Relaxed structures from a DFT study of Ba on Hf's site next to interstitial H in HfO2 (P21/c)

They can include metastable forms and reference structures, such as a clean host or a free molecule. Learned potentials proposed many of the starting structures, and made any amorphous part.

A periodic cell (BaHHf47O96, charge -3), relaxed in HSE06:
145
Lattice="-4.2489 10.3633 -5.2169 4.2489 10.3633 5.2169 11.0918 -5.1816 -5.2374" pbc="T T T"
Hf 7.757 5.385 -8.936
O 6.221 6.439 -7.962
O 6.688 3.796 -7.753
O 6.805 9.076 -7.779
O 3.325 5.626 -7.051
H 4.916 8.1 -7.119
O 8.47 0.848 -7.021
O 8.491 6.057 -7.044
O 8.491 11.213 -7.029
Hf 5.106 4.915 -6.785
Hf 5.085 10.1 -6.768
Ba 2.454 7.731 -6.472
Hf 7.32 2.376 -6.326
Hf 7.238 7.561 -6.332
O 3.983 3.32 -6.081
O 9.036 8.609 -6.065
O 9.033 -1.744 -5.994
O 9.04 3.46 -6.049
O -1.237 8.631 -6.034
O 5.745 1.243 -5.361
O 10.878 6.446 -5.369
O 3.862 9.396 -5.413
O 10.852 11.592 -5.361
O 0.613 11.703 -5.393
O 10.836 -3.92 -5.318
O 10.844 1.261 -5.33
O 5.693 6.424 -5.332
O 5.777 11.608 -5.345
O 0.511 6.36 -5.224
O 6.228 3.921 -5.118
O 6.335 9.058 -5.103
O 0.907 9.268 -5.036
O 8.036 1.791 -4.451
O 8.05 6.877 -4.458
O -2.17 12.082 -4.415
O 2.937 12.057 -4.444
O 8.066 12.068 -4.43
O 3.04 6.867 -4.192
Hf 9.758 7.969 -4.18
Hf 9.798 13.135 -4.175
Hf -0.441 13.155 -4.155
Hf 4.634 2.824 -4.147
Hf 9.764 2.818 -4.138
Hf -0.45 7.971 -4.138
Hf 4.639 13.144 -4.143
Hf 9.72 -2.361 -4.015
Hf 4.638 8.08 -4.048
Hf 11.993 0.211 -3.718
Hf 6.834 0.273 -3.749
Hf 1.76 5.447 -3.699
Hf 6.853 5.41 -3.708
Hf 11.992 5.409 -3.706
Hf 1.802 10.551 -3.695
Hf 6.88 10.573 -3.725
Hf 11.989 10.565 -3.714
Hf 6.878 15.693 -3.721
O 8.679 14.667 -3.554
O 8.593 -0.736 -3.504
O 3.466 4.29 -3.404
O 8.587 4.323 -3.426
O -1.646 9.477 -3.398
O 8.602 9.475 -3.436
O 3.432 14.608 -3.396
O 3.33 9.341 -3.098
O 5.195 16.762 -2.907
O 10.426 6.517 -2.77
O 0.225 11.675 -2.753
O 5.592 -1.102 -2.742
O 5.268 1.419 -2.746
O 10.446 1.365 -2.738
O 0.183 6.524 -2.669
O 5.336 6.52 -2.671
O 5.289 11.65 -2.733
O 10.419 11.664 -2.746
O 0.664 3.852 -2.494
O 5.799 3.888 -2.504
O 10.904 3.861 -2.504
O 0.658 9.017 -2.455
O 5.775 9.046 -2.485
O 10.91 9.01 -2.532
O 5.765 14.135 -2.535
O 0.677 14.19 -2.498
O 7.618 0.951 -1.911
O 2.454 0.887 -1.804
O 12.701 6.029 -1.769
O 7.644 6.084 -1.834
O 7.607 11.196 -1.828
O 2.529 11.29 -1.781
O 2.51 16.409 -1.811
O 2.464 6.019 -1.722
Hf 9.341 10.133 -1.557
Hf 4.158 -0.189 -1.534
Hf -0.894 4.957 -1.494
Hf 4.204 4.971 -1.518
Hf 9.338 4.972 -1.543
Hf 4.201 10.141 -1.455
Hf -0.893 10.153 -1.535
Hf -0.902 15.305 -1.534
Hf 4.272 15.371 -1.529
Hf 1.286 2.397 -1.061
Hf 6.44 2.382 -1.127
Hf 11.555 2.359 -1.113
Hf 6.422 7.538 -1.083
Hf 1.32 7.565 -1.058
Hf 11.557 7.576 -1.088
Hf 6.448 12.72 -1.099
Hf 1.353 12.756 -1.082
Hf 1.328 17.908 -1.091
O 13.302 3.408 -0.865
O 3.031 3.455 -0.809
O 8.152 3.49 -0.797
O 8.133 8.652 -0.816
O 3.051 13.871 -0.77
O 2.997 8.678 -0.681
O 10.007 6.438 -0.188
O 4.838 6.453 -0.101
O 4.864 11.642 -0.088
O 10.472 9.1 0.034
O 0.233 3.928 0.116
O 10.469 3.894 0.088
O 5.347 3.953 0.1
O 0.229 9.123 0.141
O 5.333 9.108 0.121
O 0.242 14.287 0.112
O 5.413 14.267 0.097
O 0.25 19.466 0.101
O 7.162 6.869 0.764
O 2.075 12.107 0.829
O 7.184 12.056 0.796
O 2.028 17.279 0.82
O 2.048 6.942 0.859
O 12.232 6.959 0.901
Hf 8.872 7.993 1.05
Hf 3.772 7.99 1.127
Hf 3.807 13.201 1.085
Hf 6.014 5.381 1.53
Hf 5.971 10.585 1.534
O 2.658 4.342 1.767
O 7.557 9.407 1.816
O 2.613 9.531 1.832
O 2.606 14.672 1.836
O 4.452 6.502 2.507
O 4.402 11.714 2.52
O 4.886 9.026 2.737
Hf 3.345 10.155 3.726

A periodic cell (BaHHf47O96, charge -1), relaxed in HSE06:
145
Lattice="-4.2489 10.3633 -5.2169 4.2489 10.3633 5.2169 11.0918 -5.1816 -5.2374" pbc="T T T"
Hf 7.692 5.396 -8.94
O 6.135 6.538 -7.941
O 6.622 3.842 -7.736
O 6.645 9.035 -7.734
O 8.472 0.849 -7.034
O 3.357 6.028 -7.012
O 8.418 6.047 -7.031
O 8.389 11.137 -6.925
Hf 5.088 4.973 -6.754
Hf 5.068 10.154 -6.73
Hf 7.305 2.37 -6.335
Hf 2.19 7.553 -6.312
Hf 7.28 7.565 -6.302
O 3.96 3.416 -6.089
O 9.018 3.424 -6.064
O 9.028 8.614 -6.077
O 9.031 -1.714 -6.037
O -1.203 8.636 -6.04
O 3.925 8.62 -6.019
O 10.831 -3.934 -5.353
O 5.739 1.236 -5.357
O 0.644 6.437 -5.39
O 10.834 6.52 -5.38
O 10.817 11.624 -5.35
O 5.724 6.439 -5.322
O 0.635 11.61 -5.328
O 5.718 11.607 -5.306
O 10.736 1.137 -5.187
O 1.131 9.097 -5.172
O 6.244 3.936 -5.136
O 6.219 9.107 -5.116
O 11.14 4.1 -5.034
O 7.993 1.755 -4.406
O 2.905 6.927 -4.363
O 8.037 6.918 -4.423
O -2.202 12.098 -4.384
O 2.944 12.11 -4.41
O 8.015 12.132 -4.373
Hf 9.755 -2.375 -4.166
Hf 4.712 2.79 -4.162
Hf -0.492 7.987 -4.167
Hf 9.767 7.99 -4.173
Hf 9.745 2.796 -4.147
Hf 4.637 7.988 -4.122
Hf -0.479 13.191 -4.142
Hf 4.658 13.183 -4.14
Hf 9.76 13.169 -4.148
Hf 6.879 0.204 -3.708
Hf 11.893 0.158 -3.663
Hf 1.777 5.342 -3.703
Hf 6.872 5.397 -3.696
Hf 11.964 5.44 -3.711
Hf 1.719 10.596 -3.727
Hf 6.884 10.575 -3.706
Hf 11.987 10.562 -3.707
Hf 6.877 15.763 -3.708
O 3.576 4.31 -3.527
O 8.612 9.525 -3.465
O 8.609 14.716 -3.458
O 8.608 -0.853 -3.421
O 8.582 4.323 -3.419
O -1.8 9.429 -3.418
O 3.441 9.488 -3.403
O 3.492 14.679 -3.42
O 0.076 6.39 -2.9
O 5.316 16.879 -2.752
O 5.322 1.325 -2.725
O 10.388 1.351 -2.665
O 5.304 6.524 -2.708
O 10.413 6.522 -2.748
O 0.463 9.252 -2.741
O 5.344 11.743 -2.736
O 10.417 11.694 -2.742
O 0.172 11.781 -2.725
O 5.833 -1.353 -2.522
O 0.658 3.789 -2.516
O 5.838 3.821 -2.522
O 10.914 3.832 -2.487
O 10.896 9.019 -2.526
O 5.799 9.051 -2.517
O 5.806 14.226 -2.503
O 0.666 14.25 -2.504
O 2.52 0.838 -1.78
O 7.603 0.846 -1.79
O 2.489 5.689 -1.817
O 7.612 6.044 -1.808
O 12.724 6.056 -1.807
O 2.467 11.21 -1.81
O 7.602 11.191 -1.793
O 2.523 16.414 -1.804
Hf 4.246 4.922 -1.557
Hf 4.26 10.245 -1.573
Hf 4.259 -0.228 -1.533
Hf -0.861 4.992 -1.528
Hf 9.335 4.966 -1.544
Hf 9.339 10.141 -1.547
Hf -0.967 10.181 -1.54
Hf 4.234 15.331 -1.527
Hf -0.918 15.351 -1.522
Ba 1.451 7.716 -1.209
Hf 1.336 2.361 -1.087
Hf 6.45 2.376 -1.085
Hf 11.526 2.367 -1.061
Hf 6.445 7.573 -1.084
Hf 11.56 7.574 -1.103
Hf 1.31 12.762 -1.108
Hf 6.47 12.754 -1.097
Hf 1.327 17.904 -1.07
O 3.12 3.336 -0.854
O 8.215 8.593 -0.856
O 13.266 3.43 -0.843
O 8.177 3.451 -0.823
O 3.055 13.818 -0.815
O 3.489 8.722 -0.676
O 4.878 6.43 -0.08
O 10.007 6.432 -0.139
O 4.901 11.621 -0.111
O 0.278 3.877 0.112
O 5.377 3.914 0.11
O 10.466 3.929 0.108
O 10.489 9.108 0.089
O 0.232 14.312 0.096
O 5.363 14.265 0.099
O 0.211 19.469 0.095
O 5.659 9.098 0.224
O 7.213 6.883 0.797
O 12.284 6.928 0.799
O 2.066 12.077 0.782
O 7.215 12.114 0.796
O 2.035 17.251 0.784
Hf 8.92 7.977 1.062
Hf 4.021 8.067 1.141
Hf 3.782 13.156 1.087
O 2.081 7.047 1.222
Hf 6.023 5.384 1.526
Hf 6.087 10.615 1.534
H 1.703 7.856 1.602
O 2.621 4.396 1.745
O 2.607 9.479 1.8
O 7.812 9.521 1.797
O 2.571 14.621 1.811
O 4.489 6.53 2.531
O 4.449 11.671 2.494
O 4.958 9.057 2.745
Hf 3.34 10.146 3.693

A periodic cell (BaHHf47O96, charge +1), relaxed in HSE06:
145
Lattice="-4.2489 10.3633 -5.2169 4.2489 10.3633 5.2169 11.0918 -5.1816 -5.2374" pbc="T T T"
Hf 7.814 5.378 -8.926
O 6.671 3.776 -7.721
O 6.372 6.316 -7.746
O 6.649 9.093 -7.613
O 8.487 0.875 -7.067
O 8.633 6.123 -7.056
O 3.495 6.156 -7.141
O 8.483 11.248 -7.03
Hf 5.192 4.956 -6.698
Hf 5.102 10.21 -6.692
O 8.95 -1.704 -6.306
Hf 7.34 2.356 -6.332
Hf 2.186 7.566 -6.316
Hf 7.325 7.56 -6.324
O 3.865 3.494 -6.061
O 3.927 8.643 -6.126
O 9.028 3.48 -6.035
O -1.183 8.62 -6.048
O 9.025 8.67 -6.044
O 10.878 6.435 -5.365
O 5.697 1.301 -5.344
O 10.782 1.257 -5.331
O 0.623 6.433 -5.332
O 5.727 6.452 -5.289
O 0.614 11.608 -5.332
O 5.735 11.649 -5.328
O 10.845 11.617 -5.347
O 6.218 3.945 -5.107
O 1.121 9.093 -5.133
O 6.185 9.126 -5.071
O 2.943 6.891 -4.475
O 8.014 1.763 -4.422
O 8.053 6.893 -4.442
O -2.153 12.091 -4.408
O 2.9 12.089 -4.41
O 8.017 12.137 -4.388
Hf 9.783 2.823 -4.162
Hf 4.616 2.854 -4.154
Hf 9.748 8.005 -4.219
H 9.076 0.19 -4.067
Hf -0.439 7.971 -4.138
Hf 4.656 7.981 -4.142
Hf 4.587 13.133 -4.144
Hf 9.808 13.139 -4.148
Hf -0.458 13.168 -4.135
Ba 9.311 -2.763 -4.022
Hf 12.016 10.598 -3.756
Hf 11.939 0.13 -3.717
Hf 6.716 0.312 -3.718
Hf 1.748 5.392 -3.705
Hf 6.859 5.421 -3.685
Hf 12.01 5.39 -3.735
Hf 1.752 10.553 -3.695
Hf 6.853 10.582 -3.688
O 8.642 -0.494 -3.544
O 8.693 14.773 -3.465
O 3.481 4.347 -3.431
O 8.575 4.302 -3.416
O -1.585 9.479 -3.42
O 3.485 9.49 -3.441
O 8.546 9.482 -3.42
O 3.491 14.694 -3.423
Hf 6.832 15.434 -3.431
O 10.428 6.522 -2.814
O 5.234 1.382 -2.728
O 10.401 1.355 -2.727
O 0.198 6.512 -2.718
O 5.319 6.533 -2.706
O 0.225 11.696 -2.736
O 5.28 11.676 -2.718
O 10.409 11.672 -2.742
O 5.312 16.827 -2.707
O 10.847 9.085 -2.643
O 5.807 -1.321 -2.542
O 0.687 3.836 -2.543
O 5.782 3.866 -2.509
O 10.904 3.85 -2.512
O 0.708 9.008 -2.508
O 5.784 9.027 -2.483
O 0.68 14.211 -2.52
O 5.719 14.119 -2.444
O 2.484 0.858 -1.797
O 7.542 0.869 -1.795
O 2.503 6.052 -1.825
O 7.658 6.078 -1.8
O 12.735 6.055 -1.807
O 2.492 11.197 -1.793
O 7.598 11.229 -1.796
O 2.462 16.383 -1.781
Hf 9.304 4.893 -1.586
Hf 9.31 10.174 -1.559
Hf 4.182 -0.197 -1.509
Hf -0.858 4.945 -1.548
Hf 4.209 4.968 -1.52
Hf 4.205 10.124 -1.523
Hf -0.855 10.152 -1.528
Hf -0.886 15.342 -1.548
Hf 4.15 15.336 -1.491
Hf 11.558 7.677 -1.405
Hf 6.397 2.381 -1.095
Hf 11.589 2.374 -1.104
Hf 1.319 7.53 -1.074
Hf 6.44 7.576 -1.071
Hf 1.325 12.736 -1.105
Hf 1.319 17.938 -1.085
Hf 1.291 2.394 -1.047
Hf 6.414 12.684 -1.035
O 3.07 3.444 -0.821
O 8.143 3.435 -0.826
O 13.281 3.46 -0.811
O 3.043 8.605 -0.816
O 8.158 8.667 -0.78
O 3.062 13.77 -0.839
O 9.908 6.603 -0.242
O -0.112 1.1 -0.141
O 4.887 6.432 -0.109
O 4.858 11.592 -0.097
O 0.29 3.969 0.02
O 5.365 3.93 0.106
O 10.406 3.98 0.124
O 0.256 9.1 0.117
O 5.346 9.093 0.12
O 10.496 9.155 0.052
O 0.259 14.298 0.066
O 5.349 14.289 0.101
O 0.269 19.397 0.131
O 11.196 6.625 0.408
O 2.042 6.866 0.8
O 7.2 6.917 0.827
O 2.049 12.116 0.829
O 7.167 12.094 0.817
O 2.075 17.294 0.793
Hf 3.76 7.959 1.074
Hf 8.88 8.043 1.11
Hf 3.788 13.169 1.085
Hf 6.004 5.394 1.514
Hf 5.976 10.579 1.544
O 2.661 14.742 1.703
O 2.606 4.306 1.804
O 2.619 9.486 1.787
O 7.733 9.529 1.799
O 4.439 6.518 2.492
O 4.425 11.702 2.494
O 4.926 9.027 2.716
Hf 3.377 10.129 3.689

A periodic cell (BaHHf47O96, net moment 1 μB), relaxed in HSE06:
145
Lattice="-4.2489 10.3633 -5.2169 4.2489 10.3633 5.2169 11.0918 -5.1816 -5.2374" pbc="T T T"
Hf 7.824 5.358 -8.924
O 6.665 3.765 -7.732
O 6.393 6.288 -7.721
O 6.682 9.113 -7.591
O 8.485 0.876 -7.065
O 3.448 6.095 -7.083
O 8.654 6.125 -7.058
O 8.493 11.253 -7.043
Hf 5.157 4.952 -6.712
Hf 5.099 10.209 -6.689
O 8.914 -1.708 -6.302
Hf 7.331 2.358 -6.334
Hf 7.336 7.549 -6.309
Hf 2.193 7.555 -6.327
O 3.878 3.465 -6.056
O 3.934 8.63 -6.134
O 9.028 3.479 -6.041
O -1.192 8.617 -6.041
O 9.035 8.664 -6.036
O 10.884 6.431 -5.361
O 5.696 1.314 -5.348
O 10.777 1.25 -5.332
O 0.622 6.427 -5.334
O 5.718 6.453 -5.289
O 0.619 11.6 -5.337
O 5.733 11.647 -5.332
O 10.845 11.601 -5.344
O 6.212 3.946 -5.117
O 1.118 9.088 -5.138
O 6.184 9.123 -5.071
O 2.925 6.91 -4.455
O 8.008 1.766 -4.419
O 8.053 6.893 -4.436
O -2.148 12.086 -4.41
O 2.904 12.102 -4.401
O 8.02 12.12 -4.407
Hf 4.612 2.846 -4.161
Hf 9.775 2.831 -4.162
Hf 9.76 8.002 -4.195
Hf -0.438 7.957 -4.143
Hf 4.652 7.978 -4.143
Hf 9.794 13.142 -4.145
Hf -0.454 13.163 -4.136
Hf 4.606 13.151 -4.144
Ba 9.495 -2.681 -4.042
H 9.047 0.23 -4.046
Hf 11.949 0.144 -3.72
Hf 6.704 0.305 -3.72
Hf 1.745 5.39 -3.707
Hf 6.847 5.414 -3.695
Hf 12.01 5.39 -3.73
Hf 1.755 10.555 -3.707
Hf 6.854 10.581 -3.693
Hf 12.006 10.578 -3.739
Hf 6.83 15.562 -3.557
O 8.634 -0.476 -3.534
O 3.489 9.503 -3.454
O 8.664 14.758 -3.463
O 3.478 4.348 -3.439
O 8.571 4.314 -3.435
O -1.581 9.468 -3.417
O 8.547 9.483 -3.431
O 3.489 14.698 -3.434
O 10.426 6.507 -2.812
O 5.234 1.376 -2.73
O 10.401 1.357 -2.728
O 0.193 6.504 -2.719
O 5.29 6.531 -2.714
O 0.228 11.692 -2.739
O 5.277 11.688 -2.728
O 10.404 11.665 -2.743
O 5.289 16.843 -2.703
O 0.686 3.823 -2.552
O 10.838 9.054 -2.604
O 5.816 -1.327 -2.546
O 10.899 3.849 -2.523
O 5.776 3.859 -2.514
O 0.711 9.002 -2.514
O 5.775 9.027 -2.489
O 0.678 14.206 -2.514
O 5.746 14.161 -2.481
O 2.503 0.849 -1.815
O 7.537 0.865 -1.78
O 2.492 6.036 -1.819
O 12.727 6.031 -1.803
O 7.6 6.051 -1.816
O 2.488 11.19 -1.797
O 7.591 11.235 -1.81
O 2.468 16.376 -1.784
Hf 9.298 4.918 -1.581
Hf 9.305 10.169 -1.56
Hf 4.194 -0.222 -1.527
Hf -0.881 4.918 -1.549
Hf 4.211 4.967 -1.525
Hf -0.845 10.147 -1.527
Hf 4.204 10.126 -1.528
Hf -0.888 15.335 -1.543
Hf 4.176 15.33 -1.509
Hf 11.503 7.6 -1.301
Hf 1.318 2.378 -1.073
Hf 6.403 2.383 -1.09
Hf 11.583 2.377 -1.112
Hf 1.311 7.522 -1.08
Hf 6.434 7.57 -1.077
Hf 1.331 12.732 -1.104
Hf 6.413 12.709 -1.069
Hf 1.319 17.921 -1.083
O 3.084 3.43 -0.831
O 8.144 3.438 -0.825
O 13.285 3.451 -0.819
O 3.04 8.6 -0.827
O 8.124 8.674 -0.805
O 3.07 13.766 -0.85
O 9.748 6.552 -0.306
O -0.063 1.072 -0.172
O 4.869 6.427 -0.111
O 4.866 11.594 -0.117
O 0.317 3.971 0.005
O 10.437 9.196 0.045
O 5.364 3.931 0.107
O 10.432 3.961 0.096
O 0.258 9.097 0.112
O 5.333 9.093 0.114
O 0.264 14.284 0.081
O 5.355 14.288 0.09
O 0.267 19.38 0.133
O 11.532 6.865 0.635
O 2.042 6.869 0.795
O 7.173 6.928 0.824
O 2.064 12.1 0.817
O 7.162 12.093 0.804
O 2.074 17.276 0.796
Hf 3.765 7.957 1.069
Hf 8.922 7.996 1.067
Hf 3.795 13.159 1.074
Hf 6.006 5.4 1.514
Hf 6 10.566 1.525
O 2.662 14.73 1.702
O 2.611 4.305 1.798
O 2.62 9.48 1.78
O 7.747 9.504 1.787
O 4.436 6.513 2.492
O 4.437 11.688 2.474
O 4.93 9.015 2.713
Hf 3.38 10.118 3.679

A periodic cell (BaHHf47O96, charge -1), relaxed in HSE06:
145
Lattice="-4.2489 10.3633 -5.2169 4.2489 10.3633 5.2169 11.0918 -5.1816 -5.2374" pbc="T T T"
Hf 7.829 5.348 -8.918
O 6.655 3.764 -7.74
O 6.404 6.276 -7.698
O 6.723 9.148 -7.56
O 8.486 0.889 -7.061
O 3.384 6.049 -7.053
O 8.665 6.13 -7.051
O 8.503 11.265 -7.045
Hf 5.108 4.961 -6.743
Hf 5.101 10.207 -6.686
O 8.923 -1.696 -6.31
Hf 7.317 2.365 -6.33
Hf 7.344 7.547 -6.288
Hf 2.199 7.551 -6.341
O 3.892 3.437 -6.069
O 3.94 8.625 -6.136
O 9.023 3.484 -6.044
O -1.199 8.623 -6.038
O 9.046 8.659 -6.017
O 5.698 1.3 -5.343
O 10.776 1.267 -5.331
O 0.62 6.429 -5.339
O 10.88 6.433 -5.334
O 5.705 6.456 -5.288
O 0.618 11.6 -5.334
O 5.73 11.636 -5.331
O 10.847 11.593 -5.335
O 6.198 3.945 -5.129
O 1.114 9.092 -5.136
O 6.184 9.118 -5.064
O 8.002 1.769 -4.414
O 2.912 6.927 -4.445
O 8.048 6.901 -4.418
O -2.152 12.099 -4.402
O 2.905 12.11 -4.392
O 8.021 12.107 -4.413
Hf 4.612 2.84 -4.167
Hf 9.764 2.848 -4.155
Hf 9.774 7.998 -4.157
Ba 9.685 -2.608 -4.07
Hf -0.437 7.957 -4.147
Hf 4.645 7.979 -4.144
Hf -0.454 13.165 -4.13
Hf 4.627 13.172 -4.141
Hf 9.77 13.161 -4.138
H 9.033 0.249 -4.031
Hf 11.968 0.175 -3.717
Hf 6.7 0.288 -3.714
Hf 1.745 5.395 -3.716
Hf 6.834 5.407 -3.704
Hf 11.998 5.4 -3.697
Hf 1.756 10.565 -3.709
Hf 6.855 10.581 -3.695
Hf 11.998 10.575 -3.721
Hf 6.807 15.718 -3.705
O 8.635 -0.472 -3.527
O 8.564 4.333 -3.452
O 3.478 4.352 -3.452
O 3.488 9.515 -3.458
O 8.638 14.776 -3.489
O -1.578 9.47 -3.412
O 8.554 9.488 -3.436
O 3.481 14.705 -3.441
O 10.418 6.514 -2.756
O 5.237 1.372 -2.731
O 10.401 1.368 -2.726
O 0.196 6.509 -2.724
O 5.26 6.533 -2.72
O 0.226 11.696 -2.729
O 5.278 11.695 -2.735
O 10.395 11.667 -2.736
O 5.267 16.868 -2.704
O 0.691 3.82 -2.571
O 10.844 9.041 -2.562
O 5.811 -1.324 -2.545
O 5.768 3.853 -2.517
O 10.893 3.86 -2.523
O 0.711 9.005 -2.511
O 5.767 9.027 -2.491
O 0.674 14.207 -2.499
O 5.756 14.192 -2.513
O 2.52 0.853 -1.831
O 7.534 0.86 -1.772
O 2.484 6.03 -1.816
O 7.539 6.024 -1.821
O 12.724 6.018 -1.769
O 2.482 11.192 -1.791
O 7.582 11.225 -1.81
O 2.473 16.376 -1.784
Hf -0.881 4.923 -1.559
Hf 9.284 4.957 -1.553
Hf 9.304 10.158 -1.56
Hf 4.203 -0.234 -1.538
Hf 4.211 4.97 -1.53
Hf -0.841 10.149 -1.515
Hf 4.203 10.134 -1.53
Hf -0.894 15.335 -1.528
Hf 4.2 15.327 -1.528
Hf 11.499 7.569 -1.165
Hf 1.346 2.377 -1.101
Hf 6.409 2.386 -1.082
Hf 11.569 2.39 -1.111
Hf 1.309 7.527 -1.08
Hf 6.418 7.562 -1.087
Hf 1.331 12.736 -1.089
Hf 6.411 12.734 -1.102
Hf 1.317 17.912 -1.077
O 3.072 13.767 -0.855
O 3.104 3.417 -0.841
O 8.142 3.439 -0.82
O 13.292 3.439 -0.829
O 3.041 8.604 -0.83
O 8.122 8.643 -0.836
O -0.007 1.051 -0.205
O 9.715 6.408 -0.208
O 4.846 6.427 -0.112
O 4.868 11.605 -0.133
O 0.386 4.019 -0.032
O 5.363 3.935 0.113
O 10.456 3.916 0.084
O 0.257 9.107 0.119
O 5.327 9.102 0.108
O 10.407 9.183 0.05
O 0.267 14.278 0.105
O 5.361 14.292 0.075
O 0.263 19.373 0.139
O 2.046 6.888 0.797
O 7.128 6.945 0.826
O 11.757 7.016 0.77
O 2.067 12.101 0.828
O 7.155 12.103 0.794
O 2.073 17.276 0.801
Hf 8.916 7.949 1.033
Hf 3.771 7.968 1.073
Hf 3.798 13.16 1.066
Hf 5.998 5.402 1.52
Hf 6.013 10.567 1.51
O 2.67 14.741 1.695
O 2.622 4.316 1.798
O 2.618 9.49 1.78
O 7.749 9.497 1.774
O 4.432 6.517 2.498
O 4.446 11.686 2.458
O 4.933 9.013 2.711
Hf 3.383 10.112 3.679

A periodic cell (BaHHf47O96, charge -2, net moment 1 μB), relaxed in HSE06:
145
Lattice="-4.2489 10.3633 -5.2169 4.2489 10.3633 5.2169 11.0918 -5.1816 -5.2374" pbc="T T T"
Hf 7.745 5.395 -8.929
O 6.183 6.499 -7.957
O 6.695 3.811 -7.751
O 6.705 9.061 -7.772
O 3.362 5.683 -7.079
O 8.48 0.86 -7.037
O 8.473 6.052 -7.039
O 8.47 11.201 -7.028
Hf 5.112 4.914 -6.786
H 4.843 8.07 -6.774
Hf 5.146 10.209 -6.777
Ba 2.32 7.681 -6.425
Hf 7.319 2.37 -6.32
Hf 7.276 7.569 -6.31
O 3.982 3.343 -6.073
O 9.049 8.609 -6.07
O 9.031 -1.719 -6.014
O 9.033 3.465 -6.043
O -1.224 8.625 -6.042
O 3.975 9.174 -5.594
O 10.872 6.445 -5.363
O 10.852 11.599 -5.367
O 0.612 11.711 -5.376
O 10.838 -3.913 -5.338
O 5.754 1.241 -5.347
O 10.848 1.259 -5.33
O 5.71 6.434 -5.325
O 5.771 11.633 -5.345
O 0.478 6.339 -5.201
O 6.24 3.915 -5.112
O 6.383 9.089 -5.09
O 0.9 9.288 -5.024
O 8.077 1.728 -4.461
O 2.947 12.044 -4.453
O 8.063 6.88 -4.447
O -2.184 12.092 -4.413
O 8.073 12.078 -4.438
Hf 9.771 2.823 -4.152
O 3.032 6.877 -4.151
Hf 9.77 7.977 -4.17
Hf 9.811 13.141 -4.175
Hf -0.454 13.165 -4.154
Hf 9.751 -2.372 -4.124
Hf 4.641 2.821 -4.144
Hf -0.466 7.981 -4.131
Hf 4.641 13.157 -4.137
Hf 4.668 8.033 -4.028
Hf 6.842 0.248 -3.73
Hf 12.003 0.221 -3.725
Hf 1.755 5.433 -3.686
Hf 6.868 5.399 -3.702
Hf 11.996 5.412 -3.716
Hf 1.752 10.591 -3.68
Hf 6.9 10.58 -3.715
Hf 11.994 10.573 -3.718
Hf 6.89 15.704 -3.73
O 8.68 14.656 -3.546
O 8.547 -0.884 -3.387
O 3.47 4.29 -3.403
O 8.589 4.308 -3.423
O -1.652 9.496 -3.399
O 8.62 9.486 -3.431
O 3.421 14.602 -3.394
O 3.398 9.449 -3.248
O 5.187 16.747 -2.923
O 10.43 6.521 -2.768
O 5.59 -1.107 -2.738
O 5.291 1.411 -2.735
O 10.452 1.374 -2.747
O 0.183 6.537 -2.664
O 5.344 6.509 -2.671
O 0.194 11.699 -2.735
O 5.303 11.662 -2.735
O 10.425 11.677 -2.74
O 0.666 3.853 -2.501
O 5.802 3.884 -2.503
O 10.913 3.866 -2.511
O 0.66 9.031 -2.458
O 5.783 9.036 -2.484
O 10.92 9.018 -2.535
O 5.772 14.148 -2.534
O 0.667 14.202 -2.502
O 7.648 0.956 -1.898
O 2.457 0.887 -1.811
O 12.717 6.037 -1.796
O 7.649 6.08 -1.833
O 7.62 11.203 -1.82
O 2.504 11.274 -1.773
O 2.499 16.407 -1.811
O 2.448 5.992 -1.706
Hf 4.155 -0.182 -1.538
Hf -0.886 4.978 -1.516
Hf 4.204 4.97 -1.518
Hf 9.343 4.972 -1.542
Hf 9.352 10.137 -1.55
Hf -0.898 10.156 -1.528
Hf 4.203 10.155 -1.491
Hf -0.897 15.319 -1.533
Hf 4.256 15.357 -1.532
Hf 1.302 2.396 -1.08
Hf 6.442 2.39 -1.117
Hf 11.577 2.387 -1.11
Hf 6.431 7.541 -1.081
Hf 1.321 7.565 -1.069
Hf 11.552 7.567 -1.105
Hf 6.452 12.727 -1.101
Hf 1.34 12.765 -1.078
Hf 1.33 17.917 -1.099
O 13.314 3.415 -0.877
O 3.036 3.449 -0.811
O 8.153 3.497 -0.791
O 3.027 8.647 -0.761
O 8.144 8.651 -0.819
O 3.05 13.858 -0.783
O 10.01 6.442 -0.192
O 4.841 6.451 -0.106
O 4.864 11.639 -0.108
O 10.486 9.097 0.037
O 0.238 3.933 0.108
O 10.476 3.9 0.084
O 5.346 3.953 0.1
O 0.235 9.122 0.129
O 5.333 9.113 0.105
O 0.245 14.293 0.108
O 5.413 14.265 0.093
O 0.254 19.481 0.095
O 7.16 6.875 0.766
O 12.271 6.927 0.836
O 2.068 12.12 0.826
O 7.187 12.061 0.796
O 2.016 17.301 0.821
O 2.044 6.953 0.855
Hf 8.872 7.994 1.045
Hf 3.782 7.992 1.1
Hf 3.806 13.199 1.076
Hf 6.009 5.385 1.527
Hf 5.974 10.584 1.515
O 2.637 4.342 1.771
O 7.563 9.415 1.809
O 2.625 9.536 1.795
O 2.618 14.689 1.816
O 4.44 6.51 2.497
O 4.411 11.716 2.506
O 4.892 9.027 2.721
Hf 3.356 10.158 3.7
